Calculated properties

compound	case	theory	result
gas-phase TS for protolytic formation of W(PH$_2$)F$_5$ from WF$_6$ and PH$_3$ with release of HF	singlet pathway	ωB97X-D3(BJ)	W-F distance (breaking bond) 2.17 Å; Mayer bond order (MBO) of the W–F bond being broken 0.48; H-P distance (breaking bond) 1.64 Å; Mayer bond order (MBO) of the H–P bond being broken 0.56; distance between the W and P atoms of the bond being made 2.55 Å; Mayer bond order of the developing tungsten–phosphorus bond 0.86
the gas-phase protolysis WBr4F + HF → WBr3F2 + HBr	-	ωB97X-D3(BJ)	new W–F bond length in the first product 1.82 Å; Mayer bond index for the W-F bond formed in the first product 1.10; partial atomic charge (Hirshfeld) on W in product 1 0.62 e; length of the newly formed H–Br bond in the second product 1.42 Å; Mayer bond index for the H-Br bond formed in the second product 0.99
gas-phase conversion of WO(CH$_3$O)$_2$F$_2$ to WO(CH$_3$O)$_3$F via protonolysis by CH$_3$OH with release of HF	-	ωB97X-D3(BJ)	length of the reacting W–F bond in the first reactant 1.89 Å; Mayer bond index for the W-F bond that reacts in the first reactant 0.93; Hirshfeld atomic charge on tungsten in reactant 1 0.92 e; reacting H-O bond distance in reactant 2 0.96 Å; Mayer bond order in reactant 2 of the H–O bond involved in the reaction 0.98
the transition state of the gas-phase ligand exchange WO(CH3)3F + Al(CH3)3 → WO(CH3)4 + Al(CH3)2F	singlet path, step 2 of 2	ωB97X-D3(BJ)	distance between the W and F atoms whose bond is broken in the reaction 3.40 Å; W-F MBO (bond broken on reaction) 0.04; distance between the Al and C atoms whose bond is broken in the reaction 2.77 Å; Al-C MBO (bond broken on reaction) 0.15; W-C internuclear distance for the bond formed in going from reactants to products 2.17 Å; tungsten-carbon bond order from Mayer analysis for the bond that the reaction forms 0.95